Within r2SCAN+rVV10, Na2ZnI4 (space group Pnma) is found to have a bulk elastic modulus of 15 GPa.
Within DFT-r2SCAN, a (100)-oriented surface of zinc-blende CdSe (space group F-43m) is found to have a surface energy γ of 0.47 J/m².
As_Se in cinnabar-type HgSe (space group P3_221) was studied in the study of a defect (r2SCAN+rVV10, against HSE06's band edges), where its energy of formation of the defect with the Fermi energy at the gap centre, in the growth limit that favours it equals 0.58 eV.
Within DFT-r2SCAN, ZrTa3C (space group Pnma) is found to have a formation energy from the elements of -0.11 eV/atom.